First-principles data

CuCd2GaS4 (Cm), (0 1 0) face, 9.7 Å thick film by EV93 -> EA 3.43 eV